First-principles data

We ran DFT-PBEsol on a 6-atom In cluster on monolayer MoSe2 (lowest form found, unreacted with the surface) (remark: the same calculation in r2SCAN+rVV10 missed its lab check; a larger cell may hold a lower, longer shape) and found that its energy gain per atom on clustering of isolated adatoms (positive if clustering is favourable) is 0.72 eV, its reaction energy for cluster(N) → cluster(N−1) + isolated adatom, all adsorbed is 1.20 eV, its E_bind per atom, free-atom reference (positive = stable) is 1.93 eV, its E_frag (4 + 2 atoms, fragments adsorbed) is 1.51 eV and its E_frag (3 + 3 atoms, fragments adsorbed) is 2.07 eV.
We ran ωB97M-V/C-PCM//B3LYP-D4 on the Si-N bond-breaking reaction in wet etching of silicon nitride by aqueous F⁻ (cluster model Si(NH₂)₂(OH)-NH₂) (explicit solvation by 3 further H2O, 1 mol dm⁻³ etchant, by an associative mechanism) (remark: this method missed its lab check) and found that its Gibbs free energy of the fourth intermediate (adduct) relative to the separated reactants at 25 °C is 37.2 kJ/mol and its ΔG of the fifth intermediate (adduct) vs. separated reactants at 25 °C is 37.7 kJ/mol.
We ran ωB97M-V/SMD//B3LYP-D4 on the aqueous cleavage of the Si-Sb bond of SiH2(OH)-SbH2 (a cluster model of antimony-doped silicon) by HF2⁻ with NH4⁺ (reactants plus 3 explicit H2O, preformed etchant complex conc. 1 M, associative mechanism) (remark: this method missed its lab check; the change with temperature is unreliable) and found that its overall free-energy barrier ΔG‡ (80 °C, largest climb from the reactants or any earlier minimum) is 59.2 kJ/mol and its common logarithm of the transition-state theory (TST) rate per bond per second with 1 molar pre-associated etchant at 80 °C is 4.1.
When Zn on Si's site next to interstitial Cr in diamond cubic Si (Fd-3m) (charge 0, spin 2, about Cs symmetry, nucleus: Si with 4 Si at 2.33 to 2.42 Å and 1 Cr at 2.54 Å, 2.54 Å from the atom with the most spin, mean of 2 alike) is calculated with r2SCAN on HSE06 geometries, the Voronoi atomic spin population ρ is 0.078 electrons.
When the etch step (*Ge)2(*GeI)GeI + H2O(g) → (*Ge)2(*GeI)Ge(OH) + HI(g) (H2O replacing I) on Ge(100)-(2×1), with one I on each dimer atom (1.28 nm² cell) is calculated with r2SCAN+rVV10, the zero-point energy correction to the barrier relative to the adsorbed reactant is -0.02 eV, the zero-point vibrational energy (ZPVE) contribution to the transition state energy relative to isolated reactants is 0.04 eV, the vibrational zero-point correction to ΔE_ads of the unreacted molecule is 0.06 eV and the zero-point vibrational energy (ZPVE) correction to the reaction energy, with reactants and products at infinite separation is -0.09 eV.
When the Hf-Sc pair (HfAl–ScAl) in Al1 N1 (charge -1, spin 1, about Cs symmetry, nucleus: Al with 4 N at 1.80 to 1.91 Å, 3.2 Å from the atom with the most spin, mean of 2 alike) is calculated with DFT-HSE06 (remark: the isotropic part lacks core polarization), the smallest-magnitude principal value of the ²⁷Al hyperfine tensor is 12.0 MHz, the intermediate-magnitude principal value of the ²⁷Al hyperfine tensor is 12.9 MHz and the principal ²⁷Al hyperfine coupling of largest magnitude is 14.8 MHz.
When hydrogen interstitial close to the amorphous Al₂O₃/amorphous Si₃N₄ interface (on the a-Al₂O₃ side, 0.5 Å from interface 2, bonds: 1 O at charge +1, 2 Al at charge -1) is calculated with DFT-r2SCAN (remark: one site in one model; the H stays a proton, with its electrons on the stack's own atoms; its depth differs with its charge; the same calculation in HSE06 missed its lab check), the effective correlation energy U (negative for negative-U behavior), charge state 0 is -3.72 eV.
We ran DFT-r2SCAN on a Ga atom (bonded to 4 O; 3.25 Å from the defect) at an O vacancy with one H 3.0 Å away (charge -1; as H on metal; the missing O was bonded to 2 Ga and 1 Zn; the metals nearest to the vacant site are Zn at 1.8 Å, In at 2.0 Å, In at 2.5 Å, Ga at 3.3 Å and Ga at 3.5 Å) in amorphous In-Ga-Zn-O (In:Ga:Zn = 2:3:1) (remark: such values missed their lab check; a learned potential made the glass; metals trap two of the electrons, and in HSE06 such forms are almost never as stable as charge +1; includes a lasting rearrangement of the glass) and found that its C_Q (e²qQ/h) of ⁷¹Ga is 20.1 MHz and its ηQ is 0.69.
We ran rev-vdW-DF2 on Co(CO)₃(NO) adsorbed on the CH₃-precovered Si-terminated CoSi₂(111) surface (5.4 CH₃/nm²) (supercell area of 1.12 nm²) (remark: this method missed its lab check on clean surfaces; the surface itself rearranges; it binds differently on the clean surface) and found that its change in adsorbate binding energy from the clean surface (positive = weakened, negative = strengthened) is -0.61 eV.
We ran r2SCAN ΔSCF on the Ga-vacancy pair (GaIn–VIn) in cubic In₂O₃ (charge -1, on the In site with 6 O at 2.13 to 2.23 Å, atom: In with 5 O at 2.05 to 2.22 Å, 3.4 Å from the defect) (remark: such values missed their lab check, which had only other elements) and found that its In 3d binding energy shift with respect to the corresponding site in the pristine bulk is -0.22 eV, its ΔEB(In 3d) relative to the perfect-crystal In site average is -0.20 eV, its In 3d BE shift due to initial-state effects, relative to the same lattice site in the pristine bulk is -0.17 eV and its final-state term of the In 3d CLS (referenced to the equivalent site in the defect-free bulk) is -0.05 eV.
We ran r2SCAN+rVV10 on an isolated Ge adatom on Al(111) and found that its adatom–Al bond length (shortest) at the most stable site is 2.51 angstrom, its adsorption height at the most stable site, measured from the clean surface's topmost atom is 1.77 angstrom, its adatom local spin magnetic moment, magnitude, by Hirshfeld analysis at the energetically most favourable site is 0.00 μ_B and its energy in the hcp hollow less that in the fcc hollow is -0.011 eV.
When O occupying an interstitial site under the Si-terminated (10-11) surface of hex-MoSi₂ (most favorable subsurface site in the 2.15–4.3 Å depth range for the most weakly adsorbed atom at a coverage of 9.8 O atoms per nm² (7 per supercell), the rest left on the surface) is calculated with rev-vdW-DF2 (remark: this method missed its lab check on pure metals; the layer reconstructs the surface, and other reconstructions may be lower), the relative energy vs. surface O is 3.30 eV.
We ran r2SCAN ΔSCF on the B-Cl pair (BC–ClC) in 4H-SiC (P6₃mc, No. 186) (4H polytype, charge +2, on the C site with 4 Si at 1.88 to 1.90 Å and the C site with 4 Si at 1.89 Å, atom: Cl with 4 Si at 2.25 to 2.33 Å, part of the defect) (remark: such values missed their lab check, which had only other elements) and found that its Cl 2p core-level binding energy shift relative to substitutional Cl on the C site in charge state +3 is -0.38 eV, its Cl 2p BE shift due to initial-state effects, relative to the Cl-on-C defect at q = +3 is -0.38 eV and its Cl 2p XPS shift due to final-state effects (referenced to chlorine substituting for carbon in the +3 charge state) is 0.00 eV.
When a shorted capacitor of monoclinic (P21/c) HfO2 (001) between RuAl(110) electrodes (8 cation planes thick, clamped to the polar phase's lattice, twofold axis a along the polar phase's long axis, CsCl-type RuAl strained to fit the film, abrupt single-domain model) is calculated with PBEsol on r2SCAN+rVV10 geometries (remark: the same calculation in HSE06 missed its lab check), the average electron Schottky barrier of the top and bottom interfaces is 1.29 eV and the mean Schottky barrier for holes at the two interfaces is 2.77 eV.
We ran HSE06//r2SCAN+rVV10 on a single Na atom adsorbed on the bare (-111) surface of monoclinic ZrO₂ (remark: the same calculation in r2SCAN+rVV10 missed its lab check on barriers) and found that its lowest hopping diffusion barrier is 0.410 eV and its hopping barrier in the direction with the second-lowest diffusion barrier is 0.498 eV.
When a Pt atom (bonded to 4 C, and to Ta of the surface) of intact adsorbed Pt(MeCp)Me3 on TaN(100) (cubic, clean, distorted) (surface concentration Γ = 0.65 nm⁻²) is calculated with PBEsol ΔSCF on r2SCAN+rVV10 geometries (remark: its lab check passed, but had no case like this; the thin slab distorts; the surface is metastable, as it has a lower form; partly dissociated, with a bond stretched by over 18%; the slab is probably too thin, so it may be 0.4 eV off; its calibration, in a metal, may not carry over; less sure for a transition metal in a compound), the EB(Pt 4f7/2) (EF = 0, calibrated to one experimental line) is 72.74 eV.
When a C atom (in C5H7O2; bonded to 2 O and 2 C) of reacted acetylacetone (enol) (split into C5H7O2 (on C) and H (on C)) on clean, symmetrically dimerized (2×1) diamond(100) surface (surface concentration Γ = 0.99 nm⁻²) is calculated with r2SCAN ΔSCF on r2SCAN+rVV10 geometries (remark: other products may be lower), the C 1s binding energy (referenced to the vacuum level of the adsorbate-free surface, calibrated to one measured line) is 293.16 eV, the ΔBE(C 1s) vs. the substrate peak is 2.20 eV, the C 1s core-level shift excluding final-state screening, relative to the same line of the substrate is 1.48 eV and the screening component of the substrate-referenced carbon 1s binding-energy shift is 0.72 eV.
When an S atom (bonded to 2 H, and to In of the surface) of intact adsorbed H2S on pristine InP (110) facet (surface concentration Γ = 0.68 nm⁻²) is calculated with r2SCAN ΔSCF on r2SCAN+rVV10 geometries (remark: its lab check passed, but had no case like this), the S 2p3/2 binding energy (referenced to the vacuum level of the adsorbate-free surface, calibrated to one measured line) is 168.38 eV.
We ran DFT-HSE06 on the Mg-vacancy pair (MgHf–VO) in ordered Hf₀.₅Zr₀.₅O₂ (Pc, No. 7) (atomically ordered alloy, global-minimum geometry for each charge state q) (remark: not checked against measurements) and found that its Ω_rel at q = 0 is 0.3 Å3, its strain derivative of the formation energy in charge state 0 under tensile biaxial strain in the (001) plane is 56 meV/% and its formation energy change per unit tensile strain under [100] uniaxial stress, defect charge 0 is 32 meV/%.
We ran r2SCAN+rVV10 on a single Ru adatom on monolayer h-BN under 3% of biaxial tension and found that its adatom–B bond length (shortest) at the most stable site is 2.28 angstrom, its adsorption height at the most stable site, measured from the clean surface's topmost atom is 1.74 angstrom, its Bader charge at the lowest-energy site is 0.25 e and its adatom local spin magnetic moment, magnitude, by Hirshfeld analysis at the energetically most favourable site is 1.85 μ_B.
We ran harmonic transition-state theory on RPBE//rev-vdW-DF2 on the reaction HCHO* → CH2* + O* on Al-terminated D023-ZrAl3(110) and found that its base-10 logarithm of the forward reaction rate constant in s⁻¹ at 200 °C is 3.7, its base-10 logarithm of the forward reaction rate constant in s⁻¹ at 300 °C is 5.3, its base-10 logarithm of the forward reaction rate constant in s⁻¹ at 400 °C is 6.4, its log₁₀(k_−1/s⁻¹), reverse step, per site with θ = 1 for each reacting adsorbate, T = 300 °C is -10.0 and its base-10 logarithm of the reactive sticking coefficient at 300 °C is -0.4.
We ran DFT-r2SCAN on the F_Ni–O_Ni defect pair, with both F and O off-center, in Al1 Ni1 (Pm-3m, No. 221) (CsCl structure type, 108-site cell, pair separation 4.52 Å (site separation 4.96 Å), no common host neighbour, F with 2 Al neighbours, O with 4 Al and 1 Ni neighbours) and found that its closest O-Al contact is 1.95 angstrom and its off-centre shift of oxygen relative to its lattice site is 1.16 angstrom.
When interstitial Mo in amorphous MgAl₂O₄ (q = 0, mean over supercells) is calculated with DFT-r2SCAN (remark: a learned potential made the glass), the QTAIM charge of Mo at the start of migration is 0.08 e, the total magnetisation at the starting point of the migration path is 2 μ_B, the nearest-neighbor distance of Mo in the initial state of migration is 2.08 angstrom and the strain energy of the amorphous host at the initial state of the hop is 4.04 eV.
When aqueous [VO(C2H3O2)(H2O)4]⁺ (distorted octahedral, doublet, ligand bound by 1 carboxyl O; ligand, in any protonation state: acetate) is calculated with B3LYP-D4/C-PCM with no outer waters, the O–H bond length of the H with the most positive partial charge is 0.972 angstrom, the zero-point energy (ZPE) is 404.4 kJ/mol and the coordination number of V is 6.